Crystal; Space group; Case; Method; Strain energy [meV atom⁻¹]; ⟨σ∥⟩ (tension positive) [GPa]
Si5Ge3; P-43m; +1.2% biaxial strain in the (111) plane; MACE-MPA-0 (machine-learned potential); 3.185; 1.947
rhombohedral ordered Sn0.2Si0.3Ge0.5; R3m, No. 160; (11-20) biaxial strain, ε = -1.5%; PET-OMat-S (machine-learned potential); 4.465; -1.948